formula	case	theory	remark	mean chain tilt from the substrate normal [deg]
adsorbate-free Ir(111) surface	ordered monolayer of the sulfonic acid C6H6O3S (R-SO3H → RSO3* + ½ H2, R = phenyl), packing density 3.93 molecules/nm², 2 per supercell	rev-vdW-DF2	this kind of calculation missed its lab check; such tilts were far too large	1